Mg$_{4}$SnGeO$_{8}$ (F$\bar{4}$3m, #216); PBEsol; K$_{0}$: 155 GPa
Sr$_{2}$BaAl (P4mm, #99); SevenNet-0 (machine-learned potential); K$_{0}$: 17 GPa
Ca$_{2}$AgIn (Fm$\bar{3}$m, #225); HSE06; K$_{0}$: 36 GPa
MnFe (P-6m2); PBEsol; K$_{0}$: 321 GPa
Y$_{2}$SbO$_{2}$ (I4/mmm, #139); HSE06; K$_{0}$: 79 GPa
Hf$_{3}$TaRh$_{2}$ (P4/mmm, #123); PBEsol; K$_{0}$: 179 GPa
HgHfF$_{6}$ (Fm$\bar{3}$m, #225); PBEsol; K$_{0}$: 72 GPa
Cd$_{9}$InSb$_{2}$ (P$\bar{3}$m1, #164); MACE-MPA-0 (machine-learned potential); K$_{0}$: 32 GPa
Ca$_{2}$IrH$_{5}$ (I4mm, #107); PBEsol; K$_{0}$: 55 GPa
Na$_{2}$Ga$_{2}$Se$_{3}$Te (C2, #5); PBEsol; K$_{0}$: 27 GPa
Rb$_{4}$Se$_{3}$S (P3m1, #156); PBEsol; K$_{0}$: 14 GPa
PtPdPb (C2/m); HSE06; K$_{0}$: 128 GPa
BaHCl$_{2}$ (P2/m, #10); PET-OMat-S (machine-learned potential); K$_{0}$: 28 GPa
Rb2Zn2OSeS (Cm); HISS; K$_{0}$: 33 GPa
Sn$_{3}$SiO$_{8}$ (Immm, #71); PBEsol; K$_{0}$: 205 GPa
Fe$_{6}$Co$_{3}$Ni (Amm2, #38); r²SCAN; K$_{0}$: 194 GPa
LaAg2GeSi (I4mm); HSE06; K$_{0}$: 90 GPa
WMoPt$_{2}$ (Pmmm, #47); HSE06; K$_{0}$: 319 GPa
V$_{2}$S$_{3}$Te (P3m1, #156); rVV10; K$_{0}$: 37 GPa
Mg$_{2}$CoAg (P4/mmm, #123); PET-OMAD-S (machine-learned potential); K$_{0}$: 81 GPa
Pb$_{2}$AlNbO$_{6}$ (Fm$\bar{3}$m, #225); SOGGA; K$_{0}$: 188 GPa
Cd$_{4}$SnS$_{4}$Te (R3m, #160); PBEsol; K$_{0}$: 72 GPa
CdZn3S3Se (Pmm2); WC; K$_{0}$: 79 GPa
Al$_{4}$PAs$_{2}$Sb (P$\bar{4}$2m, #111); GAM; K$_{0}$: 61 GPa